Simulation summary

| formula | symmetry | case | functional | remark | result |
|---|---|---|---|---|---|
| orthorhombic NiFeSSe | Pmm2, no. 25 | (001) in-plane biaxial strain of +2% | rev-vdW-DF2 | - | N(E) within ~0.4 eV of E_F 0.736 states/eV per atom; maximum spin magnetic moment on a single atom 2.040 μB; strain-induced change in total energy 4.456 meV per atom; mean in-plane stress σ_∥ (positive = tensile) 2.120 GPa |
| Ti2TaNbCo8 | R3m | - | r²SCAN | - | N(E) within ~0.4 eV of E_F 1.323 states/eV per atom |
| monoclinic NbLiNaO2 | Cm, no. 8 | - | GGA-PBEsol | - | N(E) within ~0.4 eV of E_F 0.315 states/eV per atom |
| Si8CGe7 | Amm2 | -2% uniaxial strain along [100] | r²SCAN | - | N(E) within ~0.4 eV of E_F 0.044 states/eV per atom; strain-induced change in total energy 4.216 meV per atom; uniaxial stress (tension positive) -3.422 GPa |
| orthorhombic Ni3Pt4Fe3Mn2 | Amm2, no. 38 | under uniaxial strain of -1.5% in the [001] direction | GGA-PBE | - | N(E) within ~0.4 eV of E_F 1.017 states/eV per atom; spin polarization around the Fermi energy -32.76 %; maximum spin magnetic moment on a single atom 3.327 μB; strain-induced change in total energy 2.075 meV per atom; uniaxial stress (tension positive) -3.391 GPa |
| filled skutterudite Os4LaSb12 | - | under 6 GPa pressure | GGA-PBE | doubtful | N(E) within ~0.4 eV of E_F 0.314 states/eV per atom |
| orthorhombic Nb2S5 | Pmm2, no. 25 | - | GGA-PBE | - | N(E) within ~0.4 eV of E_F 0.396 states/eV per atom |
| monoclinic Sc3La4LuSi4 | C2/m, no. 12 | +1% uniaxial deformation along [001], cell otherwise fixed | GGA-PBE | - | N(E) within ~0.4 eV of E_F 1.064 states/eV per atom |
| monoclinic TaSe2 | C2/m, no. 12 | - | optB88-vdW | - | N(E) within ~0.4 eV of E_F 0.438 states/eV per atom |
| trigonal Sn6Cu5Au | P-3m1, no. 164 | (10-10) in-plane biaxial strain of +1.5% | revPBE | - | N(E) within ~0.4 eV of E_F 0.322 states/eV per atom |
| orthorhombic PdPtFe2 | Pmm2, no. 25 | - | r²SCAN | - | N(E) within ~0.4 eV of E_F 0.632 states/eV per atom; spin polarization around the Fermi energy -54.18 %; maximum spin magnetic moment on a single atom 3.265 μB |
| tetragonal ZnSnO2 | P4mm, no. 99 | under 0.5 GPa pressure | LDA | - | N(E) within ~0.4 eV of E_F 0.123 states/eV per atom |